With EAM (force field), we obtain for the (110) face of FePd₂Au intermetallic (P4/mmm, #123) (3.9 Å thick film) a surface energy γ of 1.52 J/m2. Calculations on the (100) surface of HfCoGe2 (P4/nmm) (11.3 Å film) with DFT-HSE06 (remark: doubtful: it includes the strain energy of another functional's geometry) yield a surface energy γ of 1.87 J/m2. With DFT (LDA), we obtain for the (110) face of ZrRhCuIn intermetallic (F4̄3m, #216) (11.3 Å thick film) (remark: doubtful: it includes the strain energy of another functional's geometry) a surface energy γ of 1.74 J/m2. Calculations on a (112̄0)-oriented HCoOCl surface (P6₃mc, #186) (8.2 Å thick film) with r2SCAN+rVV10 (remark: doubtful: it includes the strain energy of another functional's geometry) yield a surface energy γ of 0.51 J/m2. With DFT-PBEsol, we obtain for the (101̄0) face of ZrAgAl intermetallic (P6̄2m, #189) (11.7 Å thick film) a surface energy γ of 1.94 J/m2. Calculations on the (101̄1) face of sodium thorium arsenide (Na₂ThAs₂) (P3̄m1, #164) (13.7 Å thick film) with DFT-HSE06 yield a surface energy γ of 1.39 J/m2. Calculations on the (0001) surface of V4Mo (R-3m) (17.4 Å film) with r2SCAN+SOC yield a surface energy γ of 3.25 J/m2. With DFT-PBEsol, we obtain for the (10-10) surface of UBi2O6 (P-3m1) (10.0 Å film) a surface energy γ of 0.86 J/m2.